First-principles data

[r²SCAN] Sr3PbO4 (No. 221): enthalpy of formation = -2.52 eV per atom
[r²SCAN] CsAs2F7 (No. 13): average volume per atom = 18.5 Å³/atom
[HSEsol] Tl2AgAuTe4 (No. 121): net spin moment = 0.00 μB per atom
[r2SCAN+rVV10] InSiSe3 (P-31m): enthalpy of formation = -0.62 eV per atom
[rev-vdW-DF2] SrIF (P4/nmm): D_calc = 4.87 g/cm^3, decomposition energy ΔEd (compound minus competing phases) = -52 meV atom⁻¹
[r²SCAN] Sr3SiO5 (P4/ncc): D_calc = 4.72 g/cm^3, decomposition energy ΔEd (compound minus competing phases) = 6 meV atom⁻¹, crystal binding energy relative to isolated atoms = 5.91 eV per atom
[HSE06] RbCdBr3 (P4/mbm): computed smallest direct gap = 2.53 eV
[r²SCAN] Li3Mn2SnP (No. 99): site magnetic moment (max.) = 3.87 Bohr magnetons, magnetization = 0.00 T, energy gain of the FM state over the most stable alternative spin configuration = -274.4 meV per magnetic atom